DFT results

With r²SCAN with spin–orbit coupling, we obtain for p-type carriers in Ca<sub>2</sub>YBiO<sub>6</sub> (R3) (remark: The holes are so heavy that they may hop rather than move in bands, which the calculation assumes) a S (300 K, doping 1e+18 cm⁻³) of 816 uV/K, a S (300 K, doping 1e+19 cm⁻³) of 617 uV/K, a S (300 K, doping 1e+20 cm⁻³) of 420 uV/K and a S (300 K, doping 1e+21 cm⁻³) of 227 uV/K.
Calculations on bazirite (BaZrSi<sub>3</sub>O<sub>9</sub>) with r2SCAN meta-GGA (remark: signs depend on the cell's orientation) yield a piezoelectric charge constant (d<sub>22</sub>) of 1.6 pC/N.